Simulation summary

rutile HfO2 (P42/mnm), (001) surface, 8.0 Å film / TPSS / conduction band minimum below the vacuum level 1.70 eV [experiment: HfO2 (phase not stated): electron affinity 2.7 eV]
TiTaSi2(11-20) surface (R-3m, rhombohedral), 3.6 Å film / DFT-PBE / E_surf 1.74 J m⁻²
Sn2GeSiO8 (Cmm2, orthorhombic), neutral missing oxygen atom (site 2 of 4), 24-atom cell, from the pure elements / SevenNet-l3i5 (machine-learned potential) / defect formation energy 3.84 eV
SrSnS2(010) surface (P21/c, monoclinic), 5.8 Å film / PET-OMat-S (machine-learned potential) / E_surf 0.20 J m⁻²